SbI3 (antimony triiodide), two-dimensional crystal / HSE06 / calculated lowest direct bandgap: 2.951 eV
Al2PSb in P3m1, No. 156, -0.5% uniaxial strain along [11-20] / PET-OMAD-S+D3(BJ) (machine-learned potential) (remark: without LO-TO splitting) / maximum zone-center phonon frequency (no LO-TO splitting): 416 1/cm
Cs3TaO8 in I-42m, No. 121 / LDA / E_f: -1.76 eV per atom
Ni4SiGe3 in Pm, No. 6 / LDA / smallest first-neighbour distance of germanium: 2.297 Å / largest Ge–ligand distance in the first coordination shell: 2.789 Å
CuInSe2, sheet, on the lattice of CuInTe2 / HSEsol / calculated E_g: 1.73 eV
HfTa3O8 in Pmmm, No. 47 / r2SCAN / calculated E_g: 0.00 eV
Ru2CoNi2Si10 in R3m / MACE-MPA-0 (machine-learned potential) / E_f: -0.37 eV per atom
In2Sb2S3Te3 in Cm, No. 8, on the lattice of Bi2Sb2S3Te3 / PBEsol / calculated lowest direct bandgap: 0.918 eV
CuAu-ordered Ga2AsSb, +4.5% uniaxial strain along [001], other dimensions held / PBE / calculated E_g: 0.00 eV [experiment: unstrained GaAs0.5Sb0.5 (alloy, F-43m): band gap 0.81 eV]
SnGeSe2 in Cmc21, No. 36 / rev-vdW-DF2 / largest Se–ligand distance in the first coordination shell: 3.342 Å
Sc3In2N5 in I4/mmm, No. 139 / PBEsol (remark: doubtful: the gap is so narrow that the bands may be inverted) / electron band mass: 0.24 m0
H2YGaO4 in Pm, No. 6, -3% biaxial strain in the (001) plane / PET-MAD-S 1.6 (machine-learned potential) / atomic volume: 9.3 Å3/atom